Calculated properties

compound & symmetry & case & method & mean distance to the nearest neighbour [Å] & distance between the film's outermost nuclei [Å] & shortest distance between two atoms [Å] \\
\hline
(100) FrCuF$_3$ surface & I4/mcm & 9.9 Å film & r2SCAN & 2.096 & 8.894 & 1.808 \\